| Crystal | System | Functional | Remark | Effective U for charge state +1 [eV] | Effective U for charge state 0 [eV] |
|---|---|---|---|---|---|
| V_C near the nitrided SiO2/4H-SiC interface on the polar faces | 1.3 Å into the 4H-SiC from interface 1, the Si face, (0001), of 4H-SiC against nitrided SiO2, at a site bonded to 4 Si | r²SCAN | one site in one model; the defect moves or rebonds away from this site; the same calculation in HSE06 missed its lab check | 0.40 | 0.81 |